PET-MAD-S 1.6 (machine-learned potential) gives IrPtSi2 in No. 11 (+0.5% biaxial strain in the (010) plane) an E(ε) − E(0) of 0.757 meV atom⁻¹ and an average in-plane stress (σxx + σyy)/2 (tensile > 0) of 1.664 GPa. DFT-PBEsol predicts that InAlO3 in No. 161 (+2.25% biaxial strain in the (0001) plane) has an E(ε) − E(0) of 13.84 meV atom⁻¹ and an average in-plane stress (σxx + σyy)/2 (tensile > 0) of 9.681 GPa. DFT-PBE gives Si4GeC3 in No. 8 (-1.5% uniaxial strain along [010]) (remark: doubtful) an E(ε) − E(0) of 2.680 meV atom⁻¹. SevenNet-0 (machine-learned potential) gives a 2D slab of NbReS4 (+1.2% biaxial strain in its plane) an E(ε) − E(0) of 3.272 meV atom⁻¹ and a mean normal membrane stress (tension positive) of 1.384 N/m.